First-principles data

dangling bond on an As atom bonded to one Al, one Ga and one In, near the interface of Al$_2$O$_3$ with As-terminated In$_{0.5}$Ga$_{0.5}$As(001), 1.0 Å into the In0.5Ga0.5As from interface 2, the lower As-terminated (001) face of In0.5Ga0.5As against Al2O3, total charge -1, reaction: As-H → bare As + H in a nearby bond by r²SCAN (remark: one path at one site in one model; the bonds that change differ from those named; only H's modes are counted, with one too many at the saddle; not checked against measurements) → zero-point correction to the forward barrier (with hydrogen) -0.063 eV, zero-point correction to the forward barrier (with deuterium) -0.045 eV, zero-point correction to the reverse barrier (with hydrogen) -0.066 eV, zero-point correction to the reverse barrier (with deuterium) -0.046 eV, zero-point correction to the reaction energy (with hydrogen) 0.002 eV, zero-point correction to the reaction energy (with deuterium) 0.001 eV